First-principles data

At the PBEsol level, F on O's site in a stack of amorphous HfO2 between TiN(001) electrodes (2.0 Å from the outermost atomic plane of the electrode at interface 1, coordinated by 2 Hf and 1 Ti, 8.6×10¹³ cm⁻²) (remark: one site in one model) shows a number of Bader electrons that the electrode gains from the defect of 0.43 and a Bader charge of the F atom of -0.78 e.